DFT results

Task: estimate the HSE06+D3(BJ) result for ordered NbS1.25Se0.75 in Cm (at the lattice parameters of Mo4S5Se3).
Answer: calculated band gap 0.0 eV

Q: What does PBEsol+SOC give for ZnO in F-43m?
A: The calculated band gap is 0.6 eV.
Measurements on ZnO (F-43m) find a band gap of 3.27 eV (zinc blende).

Task: estimate the PBEsol+DMFT result for distrontium copper trioxide in Immm (under biaxial strain of -1% in the (010) plane).
Answer: largest lasting magnetic moment of any d shell in the paramagnetic regime 0.128 μ_B, largest instantaneous d-electron local moment 0.756 μ_B and effective mass enhancement 1.558

Task: estimate the r2SCAN meta-GGA result for Ta2Mo4C3N3 in P3m1.
Answer: theoretical density 11.04 g/cm³, ⟨d_NN⟩ 2.164 Å, a 2.945 Å, lattice parameter c 16.50 Å and mean bond length between the Mo site and its 6 nearest neighbours 2.168 Å

Q: What does r2SCAN meta-GGA give for KScTe2 in P-3m1?
A: The E_form is -1.5 eV/atom.

Task: estimate the TASK result for Sr4SeTe2S in Cmmm.
Answer: m_h* (harmonic average over directions) 0.497 m_0

Task: estimate the BLYP result for HfTa2NbC4 in P4/mmm (remark: doubtful: it includes the strain energy of another functional's geometry).
Answer: E_form -0.8 eV/atom

Task: estimate the r2SCAN meta-GGA result for Y2BiO2 in I4/mmm (uniaxial [100] strain of +1.5%).
Answer: lattice parameter c 13.47 Å, ⟨d_NN⟩ 2.485 Å and longest center-to-vertex distance in the Y coordination polyhedron 2.239 Å
In the lab, unstrained Y2BiO2 (ThCr2Si2 type, I4/mmm) shows a = 3.873, c = 13.264 Å (polycrystal, nominal O content x = 1.6, excess interstitial O, powder XRD Rietveld).

Q: What does HSE06 hybrid DFT give for chalcopyrite copper gallium selenide (under biaxial strain of +0.5% in the (100) plane)?
A: The calculated minimum direct band gap is 1.343 eV, the E(ε) − E(0) is 0.301 meV atom⁻¹ and the mean biaxial stress (tension positive) is 0.425 GPa.
When unstrained CuGaSe2 (chalcopyrite, I-42d) is measured, the band gap is 1.67 eV.

Task: estimate the PET-OMat-S+D3(BJ) (machine-learned potential) result for PtSe2Cl6 in P-1.
Answer: volume per atom 27 Å^3/atom

Q: What does DFT (PBEsol) give for Pb2CuO2F2 in I4/mmm?
A: The N(E) within ~0.2 eV of E_F is 0.126 states/eV per atom.

Task: estimate the OFR2 result for K2RuBr6 in Fm-3m.
Answer: calculated band gap 0.0 eV